Calculated properties

| formula | space group | method | calculated density [g/cc] | average nearest-neighbour interatomic distance [Å] | unit cell dimension a [Å] | c lattice constant [Å] | mean first-shell distance ⟨R⟩ for the Ti site [Å] |
|---|---|---|---|---|---|---|---|
| Ti$_3$S$_4$Te$_2$ | P3m1, no. 156 | r2SCAN+D3(BJ) | 4.485 | 2.492 | 3.513 | 18.26 | 2.416 |